First-principles data

| Formula | Case | Functional | Remark | Core-level Zn 2p binding-energy shift (relative to its element's mean in the defect-free film) [eV] |
|---|---|---|---|---|
| amorphous InGaZnO4 | Zn atom (neighbours O at 1.90, 1.97 and 2.03 Å; H at 1.65 Å; nearest metal Ga at 2.97 Å; 1.65 Å from the defect) at an O vacancy holding two H (charge +2; as one H on metal and a hydroxyl; the missing O was bonded to 3 In and 1 Zn; nearest metals Zn at 1.7 Å, In at 2.2 Å, In at 2.3 Å, In at 2.5 Å and Zn at 3.0 Å) | HSE06 ΔSCF on r2SCAN geometries | not checked against measurements; a learned potential made the glass; without the cell's charged background, about 0.2 eV higher per unit of positive charge | 0.55 |